{"formula": "Na2CaMnF6", "sg": "R3", "xc": "DFT-HSE06", "calculated band gap [eV]": 5.22}